Computed values

amorphous In-Ga-Zn oxide (In:Ga:Zn = 4:1:1), In atom (bonded to 6 O; to 5 O without the defect; 3.54 Å from the defect) at interstitial H (charge +1; as a hydroxyl; nearest metals Zn at 2.5 Å, In at 2.6 Å, In at 2.6 Å, In at 3.3 Å and Zn at 3.4 Å) by LAK on r2SCAN geometries (remark: such values missed their lab check, which had only other elements; a learned potential made the glass; the sign means little, as η is near 1) -> ¹¹⁵In nuclear quadrupole coupling constant (C_Q) 223 MHz
In2O3 (amorphous), In atom (bonded to 6 O; 3.75 Å from the defect) at an O vacancy holding two H (charge +2; as one H on metal and a hydroxyl; the missing O was bonded to 4 In; nearest metals In at 2.1 Å, In at 2.1 Å, In at 2.4 Å, In at 2.6 Å and In at 3.5 Å) by r2SCAN (remark: such values missed their lab check, which had only other elements; a learned potential made the glass) -> ¹¹⁵In nuclear quadrupole coupling constant (C_Q) -311 MHz, quadrupolar asymmetry parameter ηQ 0.32
In-Ga-Zn oxide (amorphous, 10:1:1 metal atomic ratio), In atom (bonded to 6 O at 2.09 to 2.40 Å) (the higher in coupling of 2 such), defect-free, quenched sample 6 by r2SCAN (remark: such values missed their lab check, which had only other elements; a learned potential made the glass) -> ¹¹⁵In nuclear quadrupole coupling constant (C_Q) 262 MHz, quadrupolar asymmetry parameter ηQ 0.29
In-Ga-Zn oxide (amorphous, 3:2:1 metal atomic ratio), In atom (bonded to 6 O; 3.87 Å from the defect) at an O vacancy (charge 0; the missing O was bonded to 1 In and 2 Ga; nearest metals In at 1.7 Å, Ga at 1.8 Å, Ga at 2.6 Å, Ga at 3.1 Å and In at 3.8 Å) by r2SCAN (remark: such values missed their lab check, which had only other elements; a learned potential made the glass; the sign means little, as η is near 1) -> ¹¹⁵In nuclear quadrupole coupling constant (C_Q) 164 MHz, quadrupolar asymmetry parameter ηQ 0.91
a-InGaO (In:Ga = 3:1), In atom (bonded to 5 O at 2.09 to 2.28 Å), defect-free, quenched sample 7 by r2SCAN (remark: such values missed their lab check, which had only other elements; a learned potential made the glass) -> ¹¹⁵In nuclear quadrupole coupling constant (C_Q) -206 MHz, quadrupolar asymmetry parameter ηQ 0.53
In-Ga-Zn oxide (amorphous, 5:1:3 metal atomic ratio), In atom (bonded to 5 O and 1 H; to 6 O without the defect; 1.93 Å from the defect) at interstitial H (charge -1; as H on metal; nearest metals In at 1.8 Å, In at 1.9 Å, Zn at 2.8 Å, Ga at 2.9 Å and Zn at 3.2 Å) by LAK on r2SCAN geometries (remark: such values missed their lab check, which had only other elements; a learned potential made the glass; usually not the lowest form at this charge) -> ¹¹⁵In nuclear quadrupole coupling constant (C_Q) 170 MHz
a-InZnO (In:Zn = 2:1), In atom (bonded to 6 O; 3.89 Å from the defect) at an O vacancy holding two H (charge 0; as two H on metals; the missing O was bonded to 2 In and 2 Zn; nearest metals Zn at 2.1 Å, In at 2.3 Å, In at 2.5 Å, In at 3.0 Å and Zn at 3.3 Å) by r2SCAN (remark: such values missed their lab check, which had only other elements; a learned potential made the glass; includes a lasting rearrangement of the glass) -> ¹¹⁵In nuclear quadrupole coupling constant (C_Q) -76 MHz, quadrupolar asymmetry parameter ηQ 0.76
In-Ga-Zn oxide (amorphous, 3:1:2 metal atomic ratio), In atom (bonded to 6 O; to 5 O without the defect; 3.75 Å from the defect) at an O vacancy (charge 0; the missing O was bonded to 4 In; nearest metals In at 2.0 Å, In at 2.1 Å, In at 2.2 Å, In at 2.6 Å and Ga at 3.5 Å) by HSE06 on r2SCAN geometries (remark: such values missed their lab check, which had only other elements; a learned potential made the glass; includes a lasting rearrangement of the glass) -> ¹¹⁵In nuclear quadrupole coupling constant (C_Q) -213 MHz
amorphous In-Ga-Zn oxide (In:Ga:Zn = 1:2:1), In atom (bonded to 6 O; 3.86 Å from the defect) at an O vacancy (charge +2; the missing O was bonded to 1 In and 2 Ga; nearest metals In at 2.4 Å, Ga at 2.4 Å, Zn at 2.7 Å, Zn at 2.8 Å and Zn at 3.0 Å) by HSE06 on r2SCAN geometries (remark: such values missed their lab check, which had only other elements; a learned potential made the glass) -> ¹¹⁵In nuclear quadrupole coupling constant (C_Q) 152 MHz
a-InZnO (In:Zn = 5:1), In atom (bonded to 5 O; 3.91 Å from the defect) at an O vacancy holding one H (charge -1; as H on metal; the missing O was bonded to 3 In; nearest metals In at 1.7 Å, In at 1.9 Å, In at 2.3 Å, Zn at 3.0 Å and In at 3.8 Å) by LAK on r2SCAN geometries (remark: such values missed their lab check, which had only other elements; a learned potential made the glass; it may ionize in a larger cell; metals trap two of the electrons, and in HSE06 such forms are almost never as stable as charge +1) -> ¹¹⁵In nuclear quadrupole coupling constant (C_Q) 173 MHz
In-Ga-Zn oxide (amorphous, 5:1:6 metal atomic ratio), In atom (bonded to 6 O; 3.80 Å from the defect) at an O vacancy with one H 2.4 Å away (charge -1; as H on metal; the missing O was bonded to 1 In and 2 Zn; the metals nearest to the vacant site are Zn at 1.5 Å, Zn at 1.6 Å, In at 2.4 Å, Zn at 2.8 Å and Zn at 2.9 Å) by r2SCAN (remark: such values missed their lab check, which had only other elements; a learned potential made the glass; it may ionize in a larger cell; metals trap two of the electrons, and in HSE06 such forms are almost never as stable as charge +1) -> ¹¹⁵In nuclear quadrupole coupling constant (C_Q) 133 MHz, quadrupolar asymmetry parameter ηQ 0.16
amorphous In-Ga oxide (In:Ga = 1:5), In atom (bonded to 6 O at 2.16 to 2.25 Å), defect-free, quenched sample 4 by HSE06 on r2SCAN geometries (remark: such values missed their lab check, which had only other elements; a learned potential made the glass) -> ¹¹⁵In nuclear quadrupole coupling constant (C_Q) -127 MHz
In-Ga-Zn oxide (amorphous, 3:1:1 metal atomic ratio), In atom (bonded to 5 O; 3.69 Å from the defect) at an O vacancy with one H 4.0 Å away (charge -1; as H on metal; the missing O was bonded to 2 In and 2 Zn; the metals nearest to the vacant site are Ga at 1.6 Å, In at 1.6 Å, Zn at 2.1 Å, Ga at 3.2 Å and Zn at 3.4 Å) by r2SCAN (remark: such values missed their lab check, which had only other elements; a learned potential made the glass; it may ionize in a larger cell; metals trap two of the electrons, and in HSE06 such forms are almost never as stable as charge +1) -> ¹¹⁵In nuclear quadrupole coupling constant (C_Q) -231 MHz, quadrupolar asymmetry parameter ηQ 0.62
In-Ga-Zn oxide (amorphous, 2:3:1 metal atomic ratio), In atom (bonded to 6 O; to 5 O without the defect; 2.93 Å from the defect) at interstitial H (charge -1; as a hydroxyl; nearest metals Ga at 2.4 Å, Ga at 2.5 Å, In at 2.6 Å, Ga at 2.7 Å and In at 2.9 Å) by HSE06 on r2SCAN geometries (remark: such values missed their lab check, which had only other elements; a learned potential made the glass; it may ionize in a larger cell; metals trap two of the electrons, and in HSE06 such forms are almost never as stable as charge +1; the sign means little, as η is near 1) -> ¹¹⁵In nuclear quadrupole coupling constant (C_Q) 178 MHz
amorphous In-Ga oxide (In:Ga = 2:1), In atom (bonded to 5 O; 3.21 Å from the defect) at interstitial H (charge -1; as a hydroxyl; nearest metals Ga at 2.4 Å, In at 2.7 Å, In at 2.8 Å, Ga at 2.8 Å and In at 3.0 Å) by LAK on r2SCAN geometries (remark: such values missed their lab check, which had only other elements; a learned potential made the glass; it may ionize in a larger cell; metals trap two of the electrons, and in HSE06 such forms are almost never as stable as charge +1; the sign means little, as η is near 1) -> ¹¹⁵In nuclear quadrupole coupling constant (C_Q) -116 MHz
a-InZnO (In:Zn = 1:2), In atom (bonded to 6 O at 2.15 to 2.30 Å), defect-free, quenched sample 3 by r2SCAN (remark: such values missed their lab check, which had only other elements; a learned potential made the glass) -> ¹¹⁵In nuclear quadrupole coupling constant (C_Q) 113 MHz, quadrupolar asymmetry parameter ηQ 0.73